Calculated properties

- trigonal KGeO6I in P312, (11-20) surface plane, 5.0 Å thin film: HSE06 surface energy 0.8 J/m²
- triclinic ordered Ta0.5Nb0.5As0.5P0.5 in P1, hafnium replacing niobium (HfNb) (next to 2 As and 4 P), substitution level 1/12: HSE06 calculated HOMO-LUMO energy gap ΔEHL 0.000 eV
- tetragonal ordered Ta0.25Nb0.75Sn2 in P422: PET-OMat-S (machine-learned potential) transverse acoustic velocity vT in polycrystalline form 2.431 km s⁻¹, Debye temperature derived from elastic moduli 283.3 K
- tetragonal CuRuSr2O6 in I4/m, (100) surface plane, 10.5 Å thin film: PBEsol total magnetic moment per atom 0.2 μB/atom
- orthorhombic ordered Hf0.5Zr0.375Ti0.125 in Pmn21: r2SCAN+SOC (remark: doubtful: it includes the strain energy of another functional's geometry) formation energy from the elements 0.0 eV/atom
- trigonal InZr3CN in P-3m1, neutral vacancy on the nitrogen sublattice (VN), 36-atom cell, chemical potentials of the pure elements: HSE06 (remark: doubtful: it includes the strain energy of another functional's geometry) E_form 3.4 eV
- trigonal SnTiS2Se2 in P3m1, antimony replacing selenium (SbSe) (site 3 of 4), substitution level 1/16: rVV10 (remark: doubtful) substitution energy E_sub 1.0 eV
- trigonal Ti2NbC3 in P-3m1, (11-20) surface plane, 9.2 Å thin film: r²SCAN surface energy 3.7 J/m²
- monoclinic ordered Cd0.8Hg0.2S0.6Se0.4 in Cm, copper replacing cadmium (CuCd) (next to 4 Se), substitution level 1/12: r²SCAN lattice constant a 7.275 Å, lattice parameter b 4.202 Å, cell length c 17.42 Å, mean distance between the dopant and its 4 nearest neighbours 2.408 Å, change in cell volume per atom -2.299 %
- trigonal Zn6S5Se in P31m, (10-10) surface plane, 11.4 Å thin film: LDA calculated Eg 2.2 eV
- tetragonal CdAg2GeS4 in I-42m, (100) surface plane, 13.9 Å thin film: r²SCAN mean nearest-neighbour distance 2.318 Å, distance between the top and bottom atomic planes of the slab 14.23 Å, minimum nearest-neighbour distance 2.167 Å
- orthorhombic Rh2IrW in Amm2, molybdenum replacing tungsten (MoW) (site 2 of 2), substitution level 1/8: vdW-DF-cx DOS within ~0.4 eV of EF 0.691 states/eV per atom
- tetragonal MoZr2Si2 in P4/mbm, carbon replacing silicon (CSi), substitution level 1/12: r²SCAN lattice constant a 6.670 Å, cell length c 3.762 Å, mean distance between the dopant and its 9 nearest neighbours 2.581 Å, change in cell volume per atom -2.229 %
- trigonal SnGe5 in P3m1, neutral vacancy on the germanium sublattice (VGe) (site 7 of 10), 48-atom supercell: r²SCAN (remark: doubtful) total spin magnetic moment of the cell 0.000 μ_B
- Nb10Mo in C2/m: MACE-MPA-0 (machine-learned potential) formation energy from the elements 0.0 eV/atom
- SrPd6Si4 in P-6m2, Ag substituting for Pd (12-fold site), 1 in 18: PBEsol DOS within ~0.4 eV of EF 0.395 states/eV per atom
- rhombohedral CuK5Sb2 in R-3m, silver replacing copper (AgCu), substitution level 1/4: r²SCAN lattice constant a 5.948 Å, cell length c 28.34 Å, mean distance between the dopant and its 2 nearest neighbours 2.654 Å, change in cell volume per atom 1.110 %
- orthorhombic ordered Mg2AgIn0.5Ga0.5S4 in Amm2: AM05 electron effective mass m* 0.21 m₀
- tetragonal GaCuIn2 in P4/mmm: HISS calculated Eg 0.0 eV
- NaAlH4 in I41/a, (101) surface, 9.0 Å film: HISS ionization potential 6.9 eV
- monoclinic WNb2Zr2C5 in Cm, titanium replacing zirconium (TiZr) (site 2 of 2), substitution level 1/6: vdW-DF3-opt1 DOS within ~0.4 eV of EF 0.325 states/eV per atom
- triclinic LaSeO3F in P-1, (010) surface plane, 13.4 Å thin film: PBEsol surface energy 0.5 J/m²
- hexagonal palladium monoselenide in P63/mmc: r²SCAN DOS within ~0.4 eV of EF 0.529 states/eV per atom
- Ta2Nb4Si5 in C2/c, neutral Nb-on-Ta antisite, 44-atom cell: r²SCAN DOS within ~0.4 eV of EF 0.473 states/eV per atom
- monoclinic ordered Sc0.375In0.375Ga0.25N in P2/m, neutral vacancy on the indium sublattice (VIn) (site 2 of 2), 32-atom cell, chemical potentials of the pure elements: N12 E_form 3.3 eV
- rhombohedral Ag3NO3Se in R3c, arsenic replacing nitrogen (AsN), substitution level 1/4: AK13 calculated width of the largest electronic gap close to EF 1.304 eV, calculated HOMO-LUMO energy gap ΔEHL 1.304 eV
- tetragonal CoMn4Ti5 in P4/mmm: r2SCAN+rVV10 (remark: doubtful) DOS within ~0.2 eV of EF 0.749 states/eV per atom, spin polarisation of the electronic states near the Fermi level -64.73 %, largest local magnetic moment (spin contribution) 2.034 μ_B
- orthorhombic AlGa4InP6 in Pmm2, neutral vacancy on the gallium sublattice (VGa) (site 2 of 4), 24-atom cell, chemical potentials of the pure elements: HSE06 (remark: doubtful: it includes the strain energy of another functional's geometry) E_form 5.3 eV
- orthorhombic Cd2Mg2CsAs3 in Pmmm, mercury replacing cadmium (HgCd), substitution level 1/8: r²SCAN substitution energy E_sub 0.5 eV
- monoclinic Zn9ScMg2 in C2/m, neutral antisite scandium on the magnesium sublattice (ScMg), 36-atom cell, chemical potentials of the pure elements: PBEsol E_form -1.1 eV
- monoclinic Al5InN3As3 in Cm, neutral vacancy on the nitrogen sublattice (VN) (next to 4 Al), 36-atom cell, chemical potentials of the pure elements: r²SCAN E_form 2.7 eV
- Zn4B6O13 in I-43m: r²SCAN calculated width of the largest electronic gap close to EF 4.101 eV, calculated HOMO-LUMO energy gap ΔEHL 4.101 eV; vs experiment: band gap 5.8 eV